Task: estimate the r²SCAN+rVV10 result for orthorhombic Pt1 Rb1 Se3 U1 (#63).
Answer: formation energy -1.23 eV per atom

Q: What does r2SCAN meta-GGA give for tetragonal Al4 Ru3 Zn1 (#123)?
A: The states at the Fermi level is 0.28 per eV per atom.

Q: What does HSE06 hybrid DFT give for HBO2 (P21/c)?
A: The theoretical least direct gap is 8.55 eV and the theoretical band gap with spin-orbit coupling is 8.53 eV.

Q: What does r²SCAN shifted to the HSE06 gap give for monoclinic Bi4 Li1 Nb3 O14 (#15)?
A: The refractive index at long wavelengths is 2.33, the electronic permittivity is 5.45, the refractive index at 589 nm is 2.43, the birefringence at long wavelengths is 0.040, the birefringence at 589 nm is 0.050 and the Abbe number is 20.